First-principles data

With r2SCAN, we obtain for Ga₆Tb (space group P4/nbm) a states at the Fermi level per eV per atom of its element (Tb 5d) of 0.23, a states at the Fermi level per eV per atom of its element (Ga 4s) of 0.028 and a states at the Fermi level per eV per atom of its element (Ga 4p) of 0.082.
Calculations on MgNi3Rh3P4 (space group P-6m2) with r2SCAN yield a unscreened plasma energy of free electrons of 3.12 eV, a least unscreened plasma energy over polarisations of 2.99 eV, a lowest plasmon of 20.58 eV, a sunlight absorbed by an opaque piece of 47 %, a daylight through a 10 nm film of 27 % and a width of hyperbolic range of 0.00 eV.
Calculations on KLaSiS4 (space group P21/m) with r²SCAN+rVV10 yield an electron mass (along b) of 1.0 m_e, an electron mass (at 15° from [10−1]) of 1.4 m_e and an electron mass (along [101]) of 3.5 m_e.
Calculations on ZnY₃N (space group Pm3̄m) with r2SCAN yield an interband ε2 (0.5 eV) of 29, an interband ε2 (0.75 eV) of 18, an interband ε2 (1 eV) of 14, an interband ε2 (1.25 eV) of 13, an interband ε2 (1.5 eV) of 11 and an interband ε2 (2 eV) of 17.
Calculations on C₂₈H₁₆Br₄N₄ (space group P1̄) with r²SCAN + spin-orbit coupling yield a valence spin splitting of 0.00 meV, a valence spin splitting coefficient α of 0.00 eV Å, a conduction spin splitting of 0.00 meV and a conduction spin splitting coefficient α of 0.00 eV Å.
With r2SCAN, we obtain for W4Cr9 (space group R-3m) a Neel temperature of 486 K, a mean field temperature of 1250 K, a Curie Weiss temperature of -1090 K, a magnon bandwidth of 235 meV, a fastest magnon speed of 97 km/s and a slowest magnon speed of 73 km/s.
Calculations on NpY₂K₃S₆ (space group C2/m) with r²SCAN+rVV10 yield a distance to the next valence band of its spin of 0.01 eV.
With r2SCAN, we obtain for MgSc₄Ge₄ (space group Pnma) a nearest neighbours (Ge–Ge) of 2.50 Å, a nearest neighbours (Mg–Ge) of 2.65 Å and a nearest neighbours (Sc–Ge) of 2.67 Å.